Calculated properties

α-Al₂O₃ [R3̄c], H in an interstitial position, +1 charge state, 1 × 10²⁰ defects per cm³, excluding phonon scattering by free carriers / r2SCAN + T-matrix and Boltzmann transport (remark: this method missed its lab check on dopants that give free carriers; the defect's scattering is probably a little low) / mean phonon-defect scattering rate from the force-constant change alone (2 THz): 0.16 ns⁻¹ / mean phonon-defect scattering rate from the force-constant change alone (3 THz): 0.91 ns⁻¹ / mean phonon-defect scattering rate from the force-constant change alone (4 THz): 3.5 ns⁻¹ / mean phonon-defect scattering rate from the force-constant change alone (6 THz): 36 ns⁻¹ / mean phonon-defect scattering rate from the force-constant change alone (8 THz): 56 ns⁻¹ / mean phonon-defect scattering rate from the force-constant change alone (12 THz): 90 ns⁻¹
electron-induced cleavage of a free RuH(PF₃)₄ molecule into neutral RuH(PF₃)₃, the PF₃⁺ fragment ion and 2 outgoing electrons / r2SCAN-D4//ωB97X-D3(BJ) (remark: not checked against measurements) / thermochemical threshold energy at 0 K: 12.92 eV
a free-standing (110) film of 12 cation layers cut from cubic (Fm-3m) ZrO2, bare, held to its symmetry / r2SCAN+rVV10 (remark: not checked against measurements; keeps its phase only while its symmetry is held; the k-mesh can miss a band edge) / ionisation energy (mean of both faces): 5.19 eV / electron affinity (mean of both faces): 1.76 eV / computed band gap (counting any surface states): 3.4 eV
a-In–Ga–Zn–O with cation ratio In:Ga:Zn = 3:2:1, In atom (with a share of the trapped electrons; neighbours O at 2.04, 2.21, 2.39 and 2.39 Å; H at 1.89 Å; nearest metal Ga at 2.68 Å; 1.74 Å from the defect) at an O vacancy holding one H (charge -1; as H on metal; the missing O was bonded to 3 In and 1 Ga; nearest metals Ga at 1.6 Å, In at 1.7 Å, In at 2.3 Å, In at 2.5 Å and Ga at 3.7 Å) / DFT-r2SCAN (remark: not checked against measurements; a learned potential made the glass; it may ionize in a larger cell; metals trap two of the electrons, and in HSE06 such forms are almost never as stable as charge +1; without the cell's charged background, about 0.2 eV higher per unit of positive charge; with the core hole its sign may differ) / initial-state In 1s binding-energy shift (relative to its element's mean in the defect-free film): 0.03 eV / initial-state In 1s binding-energy shift (relative to the same atom without the defect): 0.00 eV
bimolecular gas-phase exchange SiH₃N(CH₃)₂ + SiH₂I₂ → SiH₃I + SiH₂IN(CH₃)₂ / CCSD(T)//ωB97X-D3(BJ) (remark: not checked against measurements) / reaction enthalpy at 298 K: -24.5 kJ/mol
pristine NiAl(110), Br atom (bonded to 2 Ni and Al of the surface) of reacted SiBr4 (split into Br3Si (on Al and Ni) and Br (on Al and Ni)), θ = 1.08 nm⁻² / PBEsol ΔSCF on r2SCAN+rVV10 geometries (remark: its lab check passed, but had no case like this; other products may be lower) / core-level Br 3d5/2 binding energy (from the Fermi level, calibrated to one measured line): 69.34 eV
the reaction CH3CH* → CH2CH* + H* on Si-terminated PtSi(011) (axes b < a < c) / optB88-vdW//rev-vdW-DF2 (remark: the same calculation in rev-vdW-DF2 missed its lab check) / activation barrier from the adsorbed reactant: 0.41 eV
transition state of the gas-phase ligand exchange Rh(CH2CHCHCH2)Cp + Al(CH3)3 → Rh(CH2CHCHCH2)(CH3) + Al(CH3)2Cp, 2-step reaction in the singlet state, step 1 / ωB97X-D3(BJ) / Al-C distance (bond that the reaction forms): 2.38 Å / Al-C Mayer bond order (bond that the reaction forms): 0.41
two-atom system of uncharged Ar and Ba in free space, lowest-lying state found, unrestricted orbitals / scalar-relativistic r2SCAN / expectation value of S² (2 Å apart): 0.00 / expectation value of S² (2.2 Å apart): 0.00 / expectation value of S² (2.4 Å apart): 0.00 / expectation value of S² (2.6 Å apart): 0.00 / expectation value of S² (2.8 Å apart): 0.00 / expectation value of S² (3 Å apart): 0.00
gas-phase reaction Al(CH3CH(CH2)CH3)2F → AlH(CH3CH(CH2)CH3)F + CH3C(CH2)CH3 / transition-state theory on r2SCAN-D4//PBE0-D3(BJ) with Lindemann falloff (remark: the same calculation in ωB97M-V missed its lab check on main-group rates; the saddle lies below the separated products) / log10 of the rate constant in s⁻¹ (300 °C, in 100 Pa of N2): 3.8
Σ73 (830)[001] symmetric tilt grain boundary in fcc Al / DFT-PBEsol (remark: the same calculation in r2SCAN missed its lab check) / grain boundary energy: 0.583 J/m²
Gd/Ta co-substituted Hf₀.₅Zr₀.₅O₂ (monoclinic, P21/c) with cation fractions of 3.12% and 3.12%, respectively, fully relaxed, single Hf₁₅Zr₁₅GdTaO₆₄ SQS / HSE06 on r2SCAN+rVV10 geometries (remark: not checked against measurements; 4f levels left out) / highest filled level relative to the polar Pca21 phase's (aligned at the anions): 0.00 eV / lowest empty level relative to the polar Pca21 phase's (aligned at the anions): -0.11 eV
gas-phase ligand exchange WH2Cp2 + Al(CH3)3 → WH2(CH3)Cp + Al(CH3)2Cp / ωB97X-D3(BJ) / W-C distance (new bond in the first product): 2.10 Å / W-C Mayer bond order (new bond in the first product): 1.01 / Hirshfeld charge on the W in the first product: 0.34 e / Al-C distance (new bond in the second product): 2.26 Å / Al-C Mayer bond order (new bond in the second product): 1.88 / Hirshfeld charge on the Al in the second product: 0.50 e
the gas-phase dissociative ionization e⁻ + GeCl(NMe2) → Ge(NMe2) + Cl⁺ + 2 e⁻ / ωB97M-V//ωB97X-D3(BJ) (remark: not checked against measurements) / thermochemical threshold energy at 0 K: 17.20 eV
gaseous Ga(Me-amd), Me-amd: N,N'-dimethylacetamidinato / PBE0-D3(BJ) / shortest Ga-N distance (centre to ligand): 2.115 Å / longest Ga-N distance (centre to ligand): 2.124 Å / intrinsic atomic orbital charge on the central Ga: 0.31 e / Bader charge on the central Ga: 0.64 e
NH2NH adsorbed on Ir(111) precovered with 1.9 acac per nm², 1.61 nm² cell, acac: acetylacetonate / RPBE//rev-vdW-DF2 (remark: the same calculation in rev-vdW-DF2 missed its lab check on clean surfaces) / formation energy (against NH3(g) and H2(g)): 1.87 eV